Computed values

1. H-covered Si(110) surface, apart from the reacting sites, reaction Si2H6(g) → Si2H5* + H* (dissociative adsorption) at two bonded surface atoms (bare Si and bare Si), 1.25 nm² slab cell: transition-state theory on rev-vdW-DF2//r2SCAN+rVV10 (remark: r2SCAN+rVV10 missed its lab check on barriers) log10 of the rate of crossing the barrier in s⁻¹ (from the gas at 1 Torr, per free site, 400 °C) 1.8, log10 of the rate of crossing the barrier in s⁻¹ (from the gas at 1 Torr, per free site, 600 °C) 1.8, log10 of the rate of crossing the barrier in s⁻¹ (from the gas at 1 Torr, per free site, 800 °C) 1.8, log10 of the rate of crossing the barrier in s⁻¹ (from the gas at 1 Torr, per free site, 1000 °C) 1.8, log10 of the rate constant of crossing the barrier in s⁻¹ (from the adsorbed state, 400 °C) 9.6, log10 of the rate constant of crossing the barrier in s⁻¹ (from the adsorbed state, 600 °C) 10.2
2. α-cristobalite SiO2(101) surface with 4.9 single silanols/nm², etch step (*O)3SiCl + H2O(g) → (*O)3Si(OH) + HCl(g) (H2O replacing Cl), periodic slab with a lateral area of 1.63 nm²: transition-state theory on HSE06-D3(BJ)//r2SCAN+rVV10 with a CCSD(T) cluster correction (remark: r2SCAN+rVV10 missed its lab check on barriers; a higher saddle may lie on the way) log10 of the rate of crossing the barrier in s⁻¹ (from the gas at 1 Torr, per free site, 250 °C) -3.7, log10 of the rate of crossing the barrier in s⁻¹ (from the gas at 1 Torr, per free site, 600 °C) -1.5, log10 of the rate constant of crossing the barrier in s⁻¹ (from the adsorbed state, 25 °C) -8.1, log10 of the rate constant of crossing the barrier in s⁻¹ (from the adsorbed state, 250 °C) 0.5, log10 of the rate constant of crossing the barrier in s⁻¹ (from the adsorbed state, 600 °C) 5.1